DFT results

* D03 WTa3: the Boltzmann equation for a metal (on r2SCAN's electron-phonon coupling, with PBEsol's spin-orbit correction) electron mean free path λ at 300 K (r2SCAN, with any SOC correction) 5.2 nm, intrinsic (phonon-limited) resistivity ρ at 300 K 10.91 μΩ·cm, electrical resistivity of a square nanowire 8 nm wide at 300 K (r2SCAN, with any SOC correction) 17.2 μΩ·cm, Drude relaxation time at 300 K (r2SCAN, with any spin-orbit correction) 6.7 fs, r2SCAN electrical resistivity anisotropy ratio (max/min, including any SOC correction) 1.00, phonon-limited resistivity at 300 K along the most conductive direction (r2SCAN, with any spin-orbit correction) 10.91 μΩ·cm
* GaHgSbTe in R3m: HSE06 hybrid DFT calculated Eg 0.15 eV